DFT results

r2SCAN meta-GGA run on Nb2Ta8C7S (Cm, #8), close pair finished: lattice parameter a = 14.16 Å, lattice parameter b = 9.058 Å, c-axis lattice parameter = 10.01 Å, minimum distance between the two sulfur atoms = 2.905 Å
PBEsol+DMFT run on V2AlC MAX phase (P63/mmc), Cu substituting for Al, 25% Cu finished: largest long-lived d-shell local moment in the paramagnetic state = 0.196 Bohr magnetons, maximum instantaneous local moment of a d shell = 1.801 Bohr magnetons
r2SCAN meta-GGA run on In2Se (P-3m1) finished: mean atomic volume = 28 Å³ per atom
HSE12s run on Cu8Co (001) (I4/mmm, #139), 7.1 Å film finished: vacuum work function = 4.3 eV
r2SCAN+D3(BJ) run on Ti4AlSiN2 (P-6m2), (11-20) surface, 4.4 Å film finished: electronic DOS in a window of about ±0.2 eV centered on the Fermi energy = 0.714 states/eV per atom
vdW-DF2 run on Co3RhRu3 (11-20) (R3m, #160), 5.2 Å film finished: total magnetic moment per atom = 0.7 μB per atom
SevenNet-l3i5 (machine-learned potential) run on CuCrTi3Te8 (R3m, #160) finished: mean atomic volume = 27 Å³ per atom
r2SCAN+SOC run on Ga2Ag2Mg2Ba (10-11) (R-3m, #166), 3.9 Å film finished: electronic DOS in a window of about ±0.2 eV centered on the Fermi energy = 0.541 states/eV per atom
HSE06 hybrid DFT run on Co3Cu (P4/mmm), (110) surface, 3.5 Å film finished: electronic DOS in a window of about ±0.2 eV centered on the Fermi energy = 0.238 states/eV per atom, degree of spin polarisation around E_F = -35.20 %, max. atomic spin moment m_s = 2.140 Bohr magnetons
r2SCAN meta-GGA run on Sn2GeTe4 (P-1, #2), Sb_Sn defect, 1 in 10 finished: electronic DOS in a window of about ±0.4 eV centered on the Fermi energy = 0.359 states/eV per atom
DFT (PBEsol) run on BiMg5 (10-10) (R32, #155), 6.4 Å film finished: surface energy γ = 0.6 J m⁻²
LDA+U run on Pd2FeO6 (P-31m, #162) finished: total magnetic moment per atom = 0.2 μB per atom
HISS run on Al2CuNi3Hf2 (P3m1, #156) finished: electronic DOS in a window of about ±0.4 eV centered on the Fermi energy = 0.297 states/eV per atom
HSE06 hybrid DFT run on CuZnAs (P63mc), (11-20) surface, 8.2 Å film finished: conduction band minimum below the vacuum level = 4.1 eV
MACE-MPA-0 (machine-learned potential) run on LaAu2In (P63/mmc) finished: E_form = -0.7 eV/atom
DFT (PBEsol) run on CrNaK2F6 (110) (Fm-3m, #225), 8.8 Å film finished: ionization potential (IP) = 4.4 eV
r2SCAN meta-GGA run on In4Ag2PdBa (R-3m, #166) finished: lattice parameter a = 4.685 Å, c-axis lattice parameter = 31.11 Å, ρ_calc = 7.740 g cm⁻³, nearest-neighbor distance averaged over all atoms = 2.935 Å, shortest nearest-neighbor distance = 2.822 Å
HSE06 hybrid DFT run on SnPt7Sb2 (100) (I4/mmm, #139), 7.9 Å film (remark: doubtful: it includes the strain energy of another functional's geometry) finished: surface energy γ = 1.3 J m⁻²
vdW-DF2 run on SnCuCoSc (F-43m, #216) finished: electronic DOS in a window of about ±0.4 eV centered on the Fermi energy = 0.841 states/eV per atom
r2SCAN+SOC run on ZnPd2Sc3 (P4/mmm, #123) (remark: doubtful: it includes the strain energy of another functional's geometry) finished: E_form = -0.8 eV/atom
BEEF-vdW run on PtZr2Ge2 (100) (P4/mbm, #127), 13.1 Å film (remark: doubtful: it includes the strain energy of another functional's geometry) finished: surface energy γ = 1.6 J m⁻²
HSE06 hybrid DFT run on Al4CuRh3La2 (P-4m2, #115) finished: electronic DOS in a window of about ±0.4 eV centered on the Fermi energy = 0.589 states/eV per atom
HSE06 hybrid DFT run on Zr2La2O5Te2 (101) (I4/mmm, #139), 12.2 Å film finished: ionization potential (IP) = 3.6 eV
DFT (PBEsol) run on GaInB3Sb5 (Cm, #8) finished: computed bandgap energy = 0.0 eV